BaRuF₆ in P1̄ | r²SCAN | G-modulus: 22.5 GPa | modulus of elasticity: 57.3 GPa | Poisson coefficient: 0.27 | density: 5.14 g/cm³ | modulus of hydrostatic compression: 41.8 GPa | universal anisotropy: 0.66
Zr₃Pt in Pm3̄n | r²SCAN | G-modulus: 30.2 GPa | modulus of elasticity: 84.5 GPa | Poisson coefficient: 0.40 | density: 9.66 g/cm³ | modulus of hydrostatic compression: 137 GPa | universal anisotropy: 2.2
BaNbF7 in P21/m | r²SCAN | G-modulus: 23.5 GPa | modulus of elasticity: 60.0 GPa | Poisson coefficient: 0.28 | density: 4.61 g/cm³ | modulus of hydrostatic compression: 43.5 GPa | universal anisotropy: 0.77
ZrNbW in Imma | r²SCAN | G-modulus: 58.8 GPa | modulus of elasticity: 159 GPa | Poisson coefficient: 0.35 | density: 10.6 g/cm³ | modulus of hydrostatic compression: 180 GPa | universal anisotropy: 0.10